{"compound": "Ta3CN2", "space_group": "Amm2, #38", "system": "(010) surface, 9.2 Å thin film", "method": "PW91", "electronic DOS in a window of about ±0.2 eV centered on the Fermi energy [states/eV per atom]": 0.493}
{"compound": "Co4NiSi10", "space_group": "P-1, #2", "system": "Si(i)[0], supercell of 30 atoms", "method": "PBE", "electronic DOS in a window of about ±0.4 eV centered on the Fermi energy [states/eV per atom]": 0.223}